Computed values

stillwellite-type SrBPO<sub>5</sub> by DFT-r2SCAN => formation energy -2.95 eV per atom
NbIr3 [Pm-3m], (311) surface, 4.7 Å film by DFT-HSE06 => calculated band gap 0.00 eV
thortveitite-type Sc<sub>2</sub>Ge<sub>2</sub>O<sub>7</sub>, boron substitutional on germanium (BGe), substituted fraction x = 1/6 by DFT-HSE06 => substitution energy 1.11 eV
BaLaSi2 [P21/m], Lu substituting for Ba, 1 in 8 by DFT-HSE06 => density of states within about 0.4 eV of the Fermi level 0.550 states/eV per atom